First-principles data

formula; symmetry; system; method; remark; defect formation energy [eV]
monoclinic ScAuOSe; P21, No. 4; neutral Se-on-Au antisite (Se_Au) (2-fold site), 32-atom cell, from the pure elements; DFT (PBEsol); doubtful: a reported test of magnetic order or of stability may not show what is said of it; 0.5
Pb6S2Se3Te; P-3m1; neutral Se vacancy (site 2 of 2), 36-atom cell, from the pure elements; DFT (PBEsol); -; 2.2
hexagonal IrB3; P-6m2, No. 187; neutral vacancy on the Ir sublattice (V_Ir), 72-atom cell, Ir-rich; LAK; doubtful: it includes the strain energy of another functional's geometry; -0.2
In2Al2P3As; Cmm2; neutral Al-on-In antisite, 32-atom cell, from the pure elements; PET-OMat-S (machine-learned potential); -; -0.7
monoclinic MgCdZn4O6; Pm, No. 6; neutral vacancy on the O sublattice (V_O) (site 6 of 6), 24-atom cell, from the pure elements; DFT-LDA; doubtful: it includes the strain energy of another functional's geometry; 3.6
trigonal TiTaC; P3m1, No. 156; neutral vacancy on the C sublattice (V_C), 27-atom cell, from the pure elements; DFT-LDA; doubtful: it includes the strain energy of another functional's geometry; 2.5
Ni5InTe; P4/mmm; neutral H interstitial, 28-atom cell, from the pure elements; HSE06 hybrid DFT; doubtful: it includes the strain energy of another functional's geometry; 0.1
rhombohedral InGa5AlAs7; R3m, No. 160; neutral F at an interstitial site (F_i), 42-atom cell, from the pure elements; DFT (PBEsol); -; -2.7
triclinic Mo2NiAl9; P1, No. 1; neutral N at an interstitial site (N_i), 36-atom cell, from the pure elements; r2SCAN meta-GGA; -; -0.1
Cd6HgS5Se2; R3m; neutral Se vacancy (next to 1 Cd and 3 Hg), 42-atom cell, from the pure elements; DFT (PBEsol); -; 1.5
tetragonal Ni9InSn2; P4/mmm, No. 123; neutral vacancy on the Sn sublattice (V_Sn), 48-atom cell, from the pure elements; PET-OMat-S (machine-learned potential); -; 3.2
double perovskite Pb2CoTeO6; C2/m, No. 12; neutral vacancy on the O sublattice (V_O) (site 1 of 2), 30-atom cell, from the pure elements; HSE06 hybrid DFT; -; 2.5
rhombohedral Zr6RuIn; R-3, No. 148; neutral native In interstitial (In_i), 32-atom cell, from the pure elements; r2SCAN+D3(BJ); doubtful: it includes the strain energy of another functional's geometry; 1.0
hexagonal PtAg15; P-6m2, No. 187; neutral vacancy on the Ag sublattice (V_Ag) (site 2 of 5), 32-atom cell, Pt-rich; r2SCAN meta-GGA; doubtful: it includes the strain energy of another functional's geometry; 0.5
monoclinic Sr2CaPbS4; P2/m, No. 10; neutral Pb-on-Ca antisite (Pb_Ca), 32-atom cell, from the pure elements; r2SCAN meta-GGA; -; 3.5
hexagonal ordered RhZn2Ge0.5Si0.5; P-6m2, No. 187; neutral vacancy on the Rh sublattice (V_Rh) (next to 3 Ge and 8 Zn), 32-atom cell, from the pure elements; r2SCAN+SOC; -; 2.2
rhombohedral ordered GaP0.625Sb0.375; R3, No. 146; neutral vacancy on the P sublattice (V_P) (site 1 of 3), 32-atom cell, from the pure elements; r2SCAN meta-GGA; -; 1.6
ZrCu7Al5; C2; neutral Al vacancy (next to 6 Al, 7 Cu and 1 Zr), 26-atom cell, from the pure elements; PET-OMAD-S (machine-learned potential); -; 2.0
triclinic ordered In0.125Ga0.375Al0.5N; P1, No. 1; neutral native In interstitial (In_i), 32-atom cell, from the pure elements; DFT (PBEsol); doubtful; 9.4
orthorhombic ScPtAl; Pnma, No. 62; neutral Sc-on-Pt antisite (Sc_Pt), 24-atom cell, from the pure elements; r2SCAN meta-GGA; -; 4.5
hexagonal V3Ag2SbS6; P-62m, No. 189; neutral vacancy on the vanadium sublattice (v_V), 36-atom cell, from the pure elements; HSE06 hybrid DFT; doubtful: it includes the strain energy of another functional's geometry; 5.2
Ba2ScTiO6; Fm-3m; neutral H interstitial, 30-atom cell, from the pure elements; optPBE-vdW; doubtful: it includes the strain energy of another functional's geometry; -1.3
orthorhombic FeBiO4; Cmmm, No. 65; neutral Bi-on-Fe antisite (Bi_Fe), 24-atom cell, from the pure elements; OFR2; doubtful: it includes the strain energy of another functional's geometry; 0.3
trigonal ScPd2In2; P-3m1, No. 164; neutral vacancy on the In sublattice (V_In), 30-atom cell, from the pure elements; r2SCAN meta-GGA; -; 2.4
tetragonal Ti4CrPd3; P4/mmm, No. 123; neutral vacancy on the Pd sublattice (V_Pd) (13-fold site), 32-atom cell, from the pure elements; MS0; doubtful: it includes the strain energy of another functional's geometry; 2.6
tetragonal Pd4NiCu3; P4/mmm, No. 123; neutral Cu-on-Pd antisite (Cu_Pd), 32-atom cell, from the pure elements; r2SCAN meta-GGA; -; 0.0
SnTiF6; C2/c; neutral H interstitial, 48-atom cell, from the pure elements; DFT (PBEsol); -; 0.7
CaMgP2Se6; -; neutral vacancy on the Se sublattice (V_Se) in a sheet, 30-atom cell, from the pure elements; r2SCAN-L; doubtful: it includes the strain energy of another functional's geometry; 1.1
tetragonal Sc8SnSb5; I-4, No. 82; neutral Sn-on-Sb antisite (Sn_Sb) (site 2 of 2), 28-atom cell, from the pure elements; optPBE-vdW; doubtful: it includes the strain energy of another functional's geometry; 0.5
orthorhombic TaMoS2Se2; Pmc21, No. 26; neutral vacancy on the S sublattice (V_S) (next to 1 Mo and 2 Ta), 24-atom cell, from the pure elements; r2SCAN+D3(BJ); -; 3.4
orthorhombic Ga3B2As5; Imm2, No. 44; neutral vacancy on the As sublattice (V_As) (next to 1 B), 50-atom cell, from the pure elements; r2SCAN+rVV10; doubtful: it includes the strain energy of another functional's geometry; 3.0
orthorhombic ScZnVO4; Imma, No. 74; neutral vacancy on the Sc sublattice (v_Sc), 28-atom cell, from the pure elements; BEEF-vdW; doubtful: it includes the strain energy of another functional's geometry; 5.4